First-principles data

Sn3GeS4Se4 (P-3m1), neutral Kr interstitial, 36-atom cell; r²SCAN+D3(BJ) (remark: doubtful: a label or description may not fit the structure that was computed); maximum change in position of a host atom: 0.817 Å
LaI3 (R-3, No. 148); rev-vdW-DF2 (remark: doubtful: it includes the strain energy of another functional's geometry); formation energy from the elements: -1.82 eV per atom [measured: LaI3 (Cmcm): formation enthalpy = -167.4 kcal/mol (298 K)]
Zr6CN3 (R3, No. 146); DFT-r2SCAN; density of states within about 0.4 eV of the Fermi energy: 0.523 states/eV per atom
baddeleyite TiO2, point defect Zr_Ti, 1-in-8 replacement; DFT-PBEsol; lattice parameter along the a axis: 4.832 Å; length of lattice vector b: 4.912 Å; c-axis length: 5.056 Å; average distance from the dopant site to its 7 nearest neighbors: 2.107 Å; change in cell volume per atom: 3.043 %
GeSb2Se2Te2 (R3m, No. 160), sheet, 1 layer thick; DFT (LDA) (remark: doubtful); E_vac − E_VBM: 4.62 eV
zinc-blende SiGe (F-43m), (110) surface, 7.9 Å film, hydrogen-capped; HSEsol; electron affinity: 3.19 eV
CSi5 (C2/m, No. 12); GFN1-xTB (tight binding); density of states within about 0.4 eV of the Fermi energy: 0.139 states/eV per atom
Al2NP (R-3m, No. 166), (10-10) facet, 5.5 Å thick film; DFT-PBE (remark: doubtful: the k-mesh, or the interpolation on it, may be too coarse); density of states within about 0.2 eV of the Fermi energy: 0.260 states/eV per atom
ordered WGe0.5Si1.5 (P4mm, No. 99), (110) facet, 6.9 Å thick film; DFT-PBE; mean nearest-neighbour (NN) spacing: 2.534 Å; geometric slab thickness excluding atomic radii: 5.125 Å; minimum nearest-neighbour distance: 2.488 Å
Nb6TaN7 (P-6m2, No. 187), point defect F_N (site 2 of 4), x_F = 4.76%; DFT-PBE; computed energy gap between occupied and unoccupied states: 0.000 eV
Al5P3As2 (R3m), Ti substituting for Al (site 1 of 5), 1 in 15; DFT-PBE; cell spin magnetic moment: 1 μB; maximum site-projected spin moment: 1.002 μB
L12 Fe3Ge, (111) facet, 10.5 Å thick film; DFT-PBEsol; net spin moment: 1.67 μB/atom
SnTiS3Se (Pm, No. 6); PBE+D3(BJ); density of states within about 0.2 eV of the Fermi energy: 0.234 states/eV per atom
NiPt2Ti3Ge3 (I-4m2, No. 119), (100) facet, 4.1 Å thick film; DFT-PBE; surface energy per unit area: 1.64 J/m^2
SnTaSe4 (P2/m, No. 10), sheet, layer count 4; PBE+D3(BJ); DOS at EF: 0.459 states/eV per atom
Si2CGe (R3m, No. 160), point defect C_Si^{0} (next to 1 C), 28-atom host supercell; GFN1-xTB (tight binding); density of states within about 0.4 eV of the Fermi energy: 0.127 states/eV per atom
Ta4W2CN5 (Pm); PET-OMat-S (machine-learned potential); mean atomic volume: 11.4 Å3/atom
diamond (C); DFT-HSE06; computed bandgap energy: 5.28 eV [measured: band gap = 5.4 eV (diamond, 0 K)]
CuAgPO4 (P21/c, No. 14), point defect V_Cu^{0}, 28-atom host supercell; DFT-PBEsol; computed energy gap between occupied and unoccupied states: 0.000 eV
C54 TiGe2, (100) facet, 11.2 Å thick film; WC; work function Φ: 4.07 eV
rock salt ZrN (Fm-3m, No. 225), point defect Hf_Zr, 1-in-16 replacement; PET-MAD-S 1.6 (machine-learned potential); substitutional energy: 0.07 eV
ordered InP0.5As0.5 (R-3m, No. 166), (11-20) facet, 9.8 Å thick film; DFT (LDA); work function Φ: 4.71 eV
MnPbCl2I2 (P2/m, No. 10); LDA (VWN)+U; maximum site-projected spin moment: 4.606 μB
PbGe2Si3C6 (P31m, No. 157); LAK (remark: doubtful: it includes the strain energy of another functional's geometry); formation energy from the elements: 0.34 eV per atom
Ga4Ta2ScYAs4 (C222, No. 21); DFT-PBEsol; density of states within about 0.4 eV of the Fermi energy: 0.440 states/eV per atom
CrLiPBr (P3m1, No. 156), point defect Te_Br, 1-in-9 replacement; DFT-PBE (remark: doubtful: it includes the strain energy of another functional's geometry); substitutional energy: 1.42 eV
AlCoMo6 (Pm-3, No. 200); DFT-PBE; density of states within about 0.4 eV of the Fermi energy: 0.936 states/eV per atom; spin polarization ratio near the Fermi energy: -9.84 %; maximum site-projected spin moment: 0.451 μB
ordered Hf0.25Zr0.25Ti0.5S2 (P1, No. 1); PET-MAD-S 1.6 (machine-learned potential); polycrystalline shear modulus in the Voigt-Reuss-Hill approximation: 43.25 GPa; VRH-averaged elastic modulus E: 112.9 GPa; ω_max(Γ) of the simulation cell: 384.2 1/cm; energy relative to the composition-weighted average of HfTiS4 and ZrTiS4 in their Pc forms: -0.260 meV atom⁻¹
NbTiCN (P4/mmm, No. 123), (110) facet, 8.7 Å thick film; DFT-PBEsol; surface energy per unit area: 1.57 J/m^2
AlBN2 (P-4m2, No. 115); HSE06@PBE; computed widest band gap in the vicinity of the Fermi level: 4.444 eV; computed energy gap between occupied and unoccupied states: 4.444 eV
BiMnSbTe4, sheet; DFT-PBE; E_vac − E_VBM: 4.44 eV
ZrSnTe (P4/nmm), neutral Te-on-Zr antisite, 24-atom cell; revPBE; density of states within about 0.4 eV of the Fermi energy: 0.307 states/eV per atom